First-principles data

| crystal | symmetry | theory | formation energy [eV/atom] |
|---|---|---|---|
| simmonsite (Na2LiAlF6) | - | PBE0 | -3.31 |
| Li4BaZn4 | P-3m1 | PBEsol | -0.12 |
| CuBi | Pmma | rev-vdW-DF2 | 0.06 |
| Li2MgSi | P63mc | LDA | -0.29 |
| Hf2SeS3 | R-3m | r2SCAN+rVV10 | -1.73 |
| BaCaAc2Te4 | R-3m | r2SCAN+rVV10 | -1.87 |
| Zr2BN | R-3m | r2SCAN+rVV10 | -1.41 |
| N3Br | Pmc21 | vdW-DF2 | 0.89 |